First-principles data

* Rb2SrMnI6 in R-3: DFT-HSE06 sizes of the largest moments within atomic spheres (Mn) 4.63 μB